Simulation summary

formula	system	functional	remark	effective coordination number averaged over Si sites	mean silicon bond length ⟨d⟩ [angstrom]	average Bader charge of Si [e]	bond-vector change averaged over bonds far from the dopants [angstrom]
freestanding anatase-phase (I41/amd) TiO2 nanosheet with (101) faces and 6 cation layers	p(2×1), clean surfaces, 1 Si on Ti sites per 39 Å², dopants one cation layer below the surface	r2SCAN+rVV10	not checked against measurements	5.9	1.798	3.25	0.01